DFT results

formula  space group  case  theory  remark  result
bare Mo(110) surface  -  surface Mo atom (bonded to 10 Mo, and to 2 C and O of the adsorbate; 0.3 Å above the adsorbate-free surface's top heavy atom) beside the adsorbed product of the step W(CO)5* → W(CO)4* + CO* (earlier: W(CO)6 dissociates at its bond to CO), coverage 0.89 per nm²  r²SCAN on r²SCAN+rVV10 geometries  the product may have lower forms  Bader charge on Mo in the ground state 0.69 e; Bader charge on core-ionised Mo, counting the hole's positive charge 0.22 e
bulk Cu  Fm-3m  etch reaction Cu(s) + Hhfac(g) + PMe3(g) → Cu(hfac)(PMe3)(g) + 0.5 H2(g)  rev-vdW-DF2//r²SCAN+rVV10  only r2SCAN+rVV10 has a lab check's verdict  energy change of the overall reaction per etched atom -0.07 eV